Calculated properties

At the r2SCAN meta-GGA level, NaInSe$_2$ in I$\bar{4}$2d shows an average electronic part of the relative permittivity of 4.815 and a directionally averaged long-wavelength refractive index of 2.194. According to DFT (PBEsol), Ba2B2S5 in P1 has an average electronic part of the relative permittivity of 4.211 and a directionally averaged long-wavelength refractive index of 2.052. At the r2SCAN+D3(BJ)-ATM level, CaBrF in F$\bar{4}$3m shows an average electronic part of the relative permittivity of 2.796, a directionally averaged long-wavelength refractive index of 1.672 and a Δn (n$_e$ − n$_o$) of 0.000. At the r2SCAN meta-GGA level, NaLiRaSnSe$_4$ in I$\bar{4}$ shows an average electronic part of the relative permittivity of 4.970, a directionally averaged long-wavelength refractive index of 2.229 and a Δn (n$_e$ − n$_o$) of -0.008. At the DFT (PBEsol) level, Cd$_2$HgMgS$_4$ in Pmm2 (remark: doubtful) shows an average electronic part of the relative permittivity of 6.429 and a directionally averaged long-wavelength refractive index of 2.536. According to DFT (PBEsol), LaYMo2N6 in Pm (+2.4% uniaxial strain along [001]) (remark: doubtful) has an average electronic part of the relative permittivity of 8.168 and a directionally averaged long-wavelength refractive index of 2.858. At the DFT (PBEsol) level, Cs$_2$KTl$_3$I$_6$ in Cm shows an average electronic part of the relative permittivity of 4.088 and a directionally averaged long-wavelength refractive index of 2.022. According to AM05, RbAgGe2 in P4/mmm (remark: doubtful) has an average electronic part of the relative permittivity of 5.238 and a directionally averaged long-wavelength refractive index of 2.289. According to DFT (PBEsol), Ca$_3$Ta$_2$O$_8$ in R$\bar{3}$m has an average electronic part of the relative permittivity of 3.692, a directionally averaged long-wavelength refractive index of 1.921 and a Δn (n$_e$ − n$_o$) of 0.042. According to r2SCAN meta-GGA, MgSe in P42/mnm has an average electronic part of the relative permittivity of 4.071, a directionally averaged long-wavelength refractive index of 2.018 and a Δn (n$_e$ − n$_o$) of -0.003. Experimentally, MgSe (phase not stated) has a refractive index of 2.42 (at 589 nm). Experimentally, MgSe (rock salt, Fm-3m) has an electronic permittivity of 5.9. According to r2SCAN meta-GGA, SnB2O3H2 in P31m has an average electronic part of the relative permittivity of 4.081, a directionally averaged long-wavelength refractive index of 2.020 and a Δn (n$_e$ − n$_o$) of 0.034. At the DFT (PBEsol) level, CsRbK$_2$BeAs$_2$ in R3m (remark: doubtful) shows an average electronic part of the relative permittivity of 4.889 and a directionally averaged long-wavelength refractive index of 2.211. At the DFT (PBEsol) level, LaMoN$_3$ in Pmc2$_1$ (uniaxial [010] strain of +1.6%) (remark: doubtful) shows an average electronic part of the relative permittivity of 14.38 and a directionally averaged long-wavelength refractive index of 3.792. At the DFT (PBEsol) level, B2AsP in P-4m2 (1 + 1 superlattice) (remark: doubtful) shows an average electronic part of the relative permittivity of 9.675 and a directionally averaged long-wavelength refractive index of 3.110. At the DFT (PBEsol) level, GaAl$_2$B$_2$N$_5$ in Cm shows an average electronic part of the relative permittivity of 5.139 and a directionally averaged long-wavelength refractive index of 2.267. According to DFT (PBEsol), Ca2Ga2O5 in Fmmm has an average electronic part of the relative permittivity of 3.944 and a directionally averaged long-wavelength refractive index of 1.986. According to DFT (PBEsol), ZnLuNO in Pmma (remark: doubtful) has an average electronic part of the relative permittivity of 5.920 and a directionally averaged long-wavelength refractive index of 2.433. At the EV93 level, SrSc2S4 in I422 (on the lattice of SrAl2S4) shows an average electronic part of the relative permittivity of 5.378 and a directionally averaged long-wavelength refractive index of 2.319. According to DFT (PBEsol), BaCaS4 in P2/c has an average electronic part of the relative permittivity of 6.045 and a directionally averaged long-wavelength refractive index of 2.459. According to HLE16, Mg$_2$SiGeP$_3$Bi in P1 has an average electronic part of the relative permittivity of 9.171 and a directionally averaged long-wavelength refractive index of 3.028. At the DFT (PBEsol) level, Rb$_2$K$_2$Au$_4$SeS$_3$ in Imm2 shows an average electronic part of the relative permittivity of 4.792 and a directionally averaged long-wavelength refractive index of 2.189. At the DFT (PBEsol) level, InGa2Al2As5 in Cm (remark: doubtful) shows an average electronic part of the relative permittivity of 12.20 and a directionally averaged long-wavelength refractive index of 3.492. According to DFT (PBEsol), Li2TaNbO6 in P1 has an average electronic part of the relative permittivity of 4.029 and a directionally averaged long-wavelength refractive index of 2.007. According to DFT (PBEsol), Cs2Rb3AgO2Te in Pmm2 (remark: doubtful) has an average electronic part of the relative permittivity of 3.663 and a directionally averaged long-wavelength refractive index of 1.914. According to r2SCAN+D3(BJ)-ATM, K2LuTlI6 in R3 has an average electronic part of the relative permittivity of 3.513, a directionally averaged long-wavelength refractive index of 1.874 and a Δn (n$_e$ − n$_o$) of 0.003. At the DFT (PBEsol) level, Ca4SbCl5 in Immm (remark: doubtful) shows an average electronic part of the relative permittivity of 4.448 and a directionally averaged long-wavelength refractive index of 2.109. According to DFT (PBEsol), Ba$_4$RhAsBrCl in P2/m (+2% uniaxial deformation along [010], cell otherwise fixed) (remark: doubtful) has an average electronic part of the relative permittivity of 7.272 and a directionally averaged long-wavelength refractive index of 2.697. According to DFT (PBEsol), ScInCO in P6$_3$mc (remark: doubtful) has an average electronic part of the relative permittivity of 9.308 and a directionally averaged long-wavelength refractive index of 3.051. According to r2SCAN meta-GGA, CaZrGeO$_5$ in P$\bar{1}$ has an average electronic part of the relative permittivity of 3.638 and a directionally averaged long-wavelength refractive index of 1.907. According to r2SCAN+D3(BJ), Al4SnSiSe2 in I-4 has an average electronic part of the relative permittivity of 9.975 and a directionally averaged long-wavelength refractive index of 3.158. At the DFT (PBEsol) level, Cd$_2$Be$_2$SSe$_3$ in P3m1 (remark: doubtful) shows an average electronic part of the relative permittivity of 6.691 and a directionally averaged long-wavelength refractive index of 2.587. At the DFT (PBEsol) level, CdHgS2 in C2 (+1.2% biaxial strain in the (010) plane) (remark: doubtful) shows an average electronic part of the relative permittivity of 9.454 and a directionally averaged long-wavelength refractive index of 3.075.